formula  space group  system  method  result
Cs2 I6 Th1  P3̄m1, #164  -  r²SCAN  volume per atom 49 A^3/atom
Al4 Ni1 Pt1 Rh2  R3̄m, #166  -  BEEF-vdW  mean density of states in a window of roughly ±0.2 eV centred on EF 0.587 states/eV per atom
Al1 As3 Sb2  P3̄m1, #164  -  LDA  formation energy per atom 0.0 eV/atom
CoPd3  P4/mmm  -1% biaxial strain in the (001) plane  SOGGA  volume per atom 13 A^3/atom